DFT-r2SCAN run on tetragonal Li2HgO2 [I4/mmm, #139] finished: static dielectric constant = 5.0
r²SCAN+rVV10 run on Ca5MgP4 [Pnma] finished: static dielectric constant = 16.0
r²SCAN+rVV10 run on orthorhombic CsYZnSe3 [Cmcm, #63] finished: static dielectric constant = 10.3
DFT-r2SCAN run on rhombohedral Lu4Nb2O11 [R32, #155] finished: static dielectric constant = 12.0
r²SCAN+D4 run on triclinic Ti(SCN)2Cl2 [P-1, #2] finished: static dielectric constant = 22.4
DFT-r2SCAN run on rhombohedral KPd2O3 [R-3m, #166] finished: static dielectric constant = 8.1
DFT-r2SCAN run on FeSi-type OsSi finished: static dielectric constant = 33.0
DFT-r2SCAN run on tetragonal Li2CN2 [I4/mmm, #139] finished: static dielectric constant = 5.0
r²SCAN+rVV10 run on ThOSe [P4/nmm] finished: static dielectric constant = 23.8
DFT-HSE06 run on K2ZrAs2O6 [R-3m] finished: static dielectric constant = 17.4
DFT-r2SCAN run on α-LiGaO2 finished: static dielectric constant = 15.3 [measured: LiGaO2 (Pna21): static permittivity = 8.5 (for longitudinal-wave transducer element)]
DFT-r2SCAN run on monoclinic PbZn(SCN)4 [C2, #5] finished: static dielectric constant = 6.3
DFT-HSE06 run on rhombohedral KF3 [R-3m, #166] finished: static dielectric constant = 15.4
r²SCAN+rVV10 run on Tl3BO3 [P63/m] finished: static dielectric constant = 13.3
DFT-r2SCAN run on trigonal CaAlSiH [P3m1, #156] finished: static dielectric constant = 20.8
r²SCAN+rVV10 run on monoclinic IrI2Cl [C2/m, #12] finished: static dielectric constant = 6.5